We ran r2SCAN on Ba₅Se₃STe (Imm2) and found that its alloy formation enthalpy from the Immm parent compounds Ba₅Se₄Te and Ba₅S₄Te is 4.747 meV per atom. We ran HSE06 on Fe₇Hf₂ (C2/m) and found that its maximum local spin moment is 2.996 Bohr magnetons. When NbSrB₄ (Cmmm) is calculated with AM05, the computed VBM–CBM gap is 0.00 eV. We ran EAM (force field) on Fe4Ni3Pt3Cu2 (I4/mmm) and found that its volume is 11.8 Å³/atom.